Simulation summary

With HSE06@PBE, we obtain for Y2C2N4O [C2/c] (+0.5% (001) biaxial strain) a computed minimum direct energy gap of 4.976 eV.
With GGA-PBEsol, we obtain for TiCrMoN3 [P3m1] (at 6 GPa) a DOS within ~0.2 eV of EF of 0.459 states/eV per atom, a spin polarisation of the electronic states near the Fermi level of -12.82 % and a maximum atom-resolved spin moment of 2.079 μB.
Calculations on Sb2RuAlO6 [C2/m] (6 GPa) with LDA yield a net magnetization of 0.00 μB per atom.
Calculations on Fe2PtPd2Ni3 [Pmm2] with LDA yield a DOS within ~0.2 eV of EF of 0.859 states/eV per atom, a spin polarisation of the electronic states near the Fermi level of -59.26 % and a maximum atom-resolved spin moment of 3.070 μB.
With LDA, we obtain for CuAu-ordered In0.5Ga0.5P a single-crystal elastic constant C33 of 119.3 GPa, a single-crystal elastic constant C44 of 54.99 GPa, a νH of 0.273, a HV (empirical estimate) of 6.406 GPa, an aggregate compressional wave velocity VP of 5.417 km s⁻¹ and a transverse acoustic velocity vT in polycrystalline form of 3.029 km s⁻¹.
Calculations on PbHgSeTe [R3m] with LDA yield a computed minimum direct energy gap of 0.368 eV.
With GGA-PBE, we obtain for ordered Ge0.125Si0.875 [P-43m] a V/N of 20.9 Å^3/atom.
Calculations on VTiCN [R3m] (uniaxial [1-100] strain of +1%) with GGA-PBEsol yield a V/N of 9.1 Å^3/atom.
With PBE+D3, we obtain for AlBNP [P-6m2] a V/N of 14.9 Å^3/atom.
Calculations on HfMo5CN5 [P3m1] (-1.5% (11-20) biaxial strain) with PET-OMAD-S (machine-learned potential) yield a V/N of 10.0 Å^3/atom.
Calculations on Ga5AlSb6 [P3m1] (1.5 GPa) with MACE-MPA-0 (machine-learned potential) yield a V/N of 29.0 Å^3/atom.
Calculations on ScGe2SbS5 [P3m1] with LDA+SOC yield an orientationally averaged effective hole mass (harmonic average) of 0.366 m_e.